Calculated properties

rhombohedral K$_4$PCl (space group #166) by LDA (remark: doubtful: it relaxed to a cell whose proportions differ from the given one's by over 8%) → bulk modulus B 16 GPa